Simulation summary

CuAl2-type In2Ag by r2SCAN+SOC (remark: doubtful: it includes the strain energy of another functional's geometry) → formation enthalpy -0.05 eV/atom
tetragonal Ni2YB2C in I4/mmm, tetragonal, (100) slab, 3.5 Å thick film by DFT (PBEsol) → surface energy σ 2.36 J m-2
triclinic InCdLiTe3 in P1, triclinic by hybrid DFT (HSE06) → bulk modulus K 29 GPa
tetragonal In2PdPtBa in P4/nmm, tetragonal by DFT (r2SCAN) (remark: doubtful) → near-Fermi-level density of states (DOS, window half-width ≈ 0.2 eV) 0.602 states/eV per atom
tetragonal Sc5GeTe4 in I4/m, tetragonal by DFT (PBEsol) → bulk modulus K 70 GPa
triclinic ordered SnPtS0.5Se3.5 in P1, triclinic, neutral Pt-site vacancy (next to 6 Se), 36-site supercell, all Δμ = 0 relative to the elemental phases by vdW-DF2 (remark: doubtful: it includes the strain energy of another functional's geometry) → energy of formation 2.81 eV
monoclinic ordered Ga0.375Al0.625P0.625As0.375 in Cm, monoclinic by hybrid DFT (HSE06) → calculated largest energy gap near the Fermi level 2.095 eV, calculated electronic gap between occupied and empty levels 2.095 eV
hexagonal Co3Ru3Mo2 in P-6m2, hexagonal, neutral Co-site vacancy, 24-atom supercell by AM05 → near-Fermi-level density of states (DOS, window half-width ≈ 0.4 eV) 1.056 states/eV per atom
hexagonal Hf2N2Se in P63/mmc, hexagonal by hybrid DFT (HSE06) → calculated largest energy gap near the Fermi level 1.463 eV, calculated electronic gap between occupied and empty levels 1.463 eV
hexagonal ordered Ti2CGe0.5Sn0.5 in P-6m2, hexagonal by hybrid DFT (HSE06) → calculated band gap E_g 0.00 eV
monoclinic RuTiO3 in P21/m, monoclinic, (010) slab, 11.0 Å thick film by SOGGA → E_vac − E_VBM 3.96 eV
orthorhombic MoTiW2Te8 in Pmm2, orthorhombic, neutral Te-site vacancy (next to 2 Mo and 1 W), 24-site supercell, all Δμ = 0 relative to the elemental phases by r2SCAN+rVV10 → energy of formation 3.27 eV
rhombohedral W6Ti in R-3, rhombohedral, (11-20) slab, 17.6 Å thick film by DFT (PBEsol) → calculated band gap E_g 0.00 eV
tetragonal Cu3SbSe4 in I-42m, tetragonal by DFT (r2SCAN) → unit cell dimension a 5.665 Å, lattice parameter c 11.29 Å; vs lab value: a = 5.654, c = 11.256 Å (tetragonal)
MoPd2 in R-3m, (11-20) surface, 11.0 Å film by OFR2 → vacuum work function 4.49 eV
monoclinic Ga2TiF8 in C2/m, monoclinic, (010) slab, 10.3 Å thick film by PET-MAD-S 1.6 (machine-learned potential) → surface energy σ 0.40 J m-2
monoclinic Pt3SnS8 in P2/m, monoclinic, ultrathin sheet, 1 monolayer by HSE06+D3 → calculated minimum direct band gap 2.491 eV
tetragonal Mo3V5 in P4/mmm, tetragonal by DFT (PBEsol) → formation enthalpy -0.10 eV/atom
trigonal Pt2Ge in P31m, trigonal, Be dopant on a Ge site (site 1 of 2), substitution level 1/9 by DFT (r2SCAN) → substitution energy -0.38 eV
rhombohedral Sn2AuSb in R3m, rhombohedral, (11-20) slab, 6.2 Å thick film by PBEsol+D3(BJ) (remark: doubtful: it includes the strain energy of another functional's geometry) → surface energy σ 0.92 J m-2
trigonal ZnCuIrY3Mg3 in P3, trigonal, neutral C in an interstitial position, 27-atom supercell by DFT (PBEsol) → near-Fermi-level density of states (DOS, window half-width ≈ 0.4 eV) 0.701 states/eV per atom
monoclinic YLaNa2Te2S2 in P2/m, monoclinic by optB88-vdW (remark: doubtful) → m_e* 0.46 m0
monoclinic Mg2Ra3Sb4 in C2/m, monoclinic, Bi dopant on a Sb site (3-fold site), substitution level 1/16 by vdW-DF2 (remark: doubtful: it includes the strain energy of another functional's geometry) → substitution energy 0.36 eV
cubic AlPt3 in Pm-3m, cubic, (311) slab, 3.5 Å thick film by HISS (remark: doubtful: the cells may differ in a second way, such as a distortion that only some of them made, so their differences needn't come from the stated change) → vacuum work function 5.17 eV
tetragonal Ga3RhCa in I4mm, tetragonal, Si dopant on a Ga site (8-fold site), substitution level 1/15 by DFT (PBEsol) → near-Fermi-level density of states (DOS, window half-width ≈ 0.4 eV) 0.471 states/eV per atom
IrPt4Ni5 in P4/mmm, Pd substituting for Pt (site 2 of 2), 25% Pd by DFT (r2SCAN) → near-Fermi-level density of states (DOS, window half-width ≈ 0.4 eV) 1.142 states/eV per atom, electron spin polarization in an energy window around E_F -38.64 %, total magnetization of the cell 5.823 μB, max. atomic spin moment m_s 0.918 μB
H2MnSeO5 in C2/c, neutral Mn-on-Se antisite, 36-atom cell by DD-RSH-CAM (remark: not the ground state) → calculated electronic gap between occupied and empty levels 2.488 eV, total magnetization of the cell 21 μB, max. atomic spin moment m_s 4.413 μB
MgPt3O8 in R-3m by MACE-MPA-0+D3(BJ) (machine-learned potential) → lowest zone-center optical phonon frequency (negative if imaginary) 99.78 cm-1
tetragonal AgNi2La2 in P4/mbm, tetragonal, (101) slab, 8.5 Å thick film by DFT (r2SCAN) (remark: doubtful) → near-Fermi-level density of states (DOS, window half-width ≈ 0.2 eV) 0.868 states/eV per atom
FeCl3 in P1, S substituting for Cl (site 3 of 6), 1 in 24 by HSE06+D3(BJ) → calculated largest energy gap near the Fermi level 1.865 eV, calculated electronic gap between occupied and empty levels 1.865 eV, total magnetization of the cell 1 μB, max. atomic spin moment m_s 3.954 μB
triclinic Cu5Ag4 in P-1, triclinic, (001) slab, 17.5 Å thick film by DFT (r2SCAN) → near-Fermi-level density of states (DOS, window half-width ≈ 0.2 eV) 0.289 states/eV per atom
rhombohedral BiZn2ScO6 in R3, rhombohedral, Au dopant on a Zn site (site 2 of 2), substitution level 1/8 by DFT (r2SCAN) → substitution energy 5.09 eV